Computed values

Within DFT (PBEsol), Sn(In) in indium arsenide InAs in No. 166 (under +0.8% of biaxial strain in the (111) plane, 12.5% Sn) is found to have a DOS near EF (about ±0.4 eV) of 0.456 states/eV per atom.